Calculated properties

According to r2SCAN + SOC, conduction-band electrons in fibrous red phosphorus (space group P-1) has a peak relaxation-time-normalized power factor at 300 K of 13 ×10¹⁰ W/(m K² s), a peak relaxation-time-normalized power factor at 600 K of 18 ×10¹⁰ W/(m K² s) and a peak relaxation-time-normalized power factor at 900 K of 20 ×10¹⁰ W/(m K² s). At the r2SCAN meta-GGA level, LaZr2Pd9 (space group P4/mmm) shows a ρa(300 K) of 6.2 uOhm cm and a c-axis resistivity at 300 K of 8.3 uOhm cm.